Computed values

rhombohedral OsThH$_6$ (space group R$\bar{3}$m, #166) by PBEsol0 => C$_{33}$ 169.1 GPa, C$_{44}$ 58.09 GPa, ν$_H$ 0.249, longitudinal acoustic velocity (polycrystalline average) 4.447 km s⁻¹, shear sound speed (polycrystalline) 2.571 km s⁻¹, Debye temperature from elastic wave velocities 419.3 K
tetragonal ordered Hf$_{0.5}$Zr$_{0.5}$TaGe (space group I4mm, #107), uniaxially strained by +1% along [110] by LDA (VWN) => N(E) within ~0.2 eV of E$_F$ 0.483 states/eV per atom
tetragonal CrWV$_4$ (space group P4/mmm, #123) by HSE => lowest zone-centre optic mode frequency (negative when imaginary) -134.0 cm^-1
tetragonal NiMg$_5$ (space group P4/mmm, #123) by MACE-MPA-0 (machine-learned potential) => B$_0$ 45 GPa